HSE06 hybrid DFT run on diamond (carbon), O_C–Ge_C complex, charge -1, spin 1/2, about C1 symmetry, nucleus: C with 1 O at 1.31 Å and 3 C at 1.50 to 1.53 Å, 3.03 Å from the atom with the most spin finished: principal ¹³C hyperfine value (smallest in size) = 21.8 MHz, principal ¹³C hyperfine value (middle in size) = 22.2 MHz, principal ¹³C hyperfine value (largest in size) = 35.9 MHz, core-polarization part of the isotropic ¹³C hyperfine coupling = -3.82 MHz
HSE06 at r2SCAN's lattice run on wurtzite aluminium nitride (space group P6_3mc, No. 186), N_i–B_Al complex, charge +3, Cs symmetry, local vibrational mode: the highest of 5, shared by the defect's N and B (remark: the structure may be metastable in r2SCAN) finished: harmonic wavenumber = 1463 cm-1